Calculated properties

At the LDA level, SrSi (R-3m) shows a computed band gap Eg of 0.00 eV.

At the HSE06 level, cubic Rb₂CsRhF₆ (Fm3̄m, #225) shows a computed band gap Eg of 4.79 eV.

At the HSE06 level, rhombohedral PbCd₅S₆ (R3, #146) shows a computed band gap Eg of 1.87 eV.

According to evGW0@r²SCAN, LiCd2AlSe4 (I-4) (at 2 GPa) has a computed band gap Eg of 3.28 eV.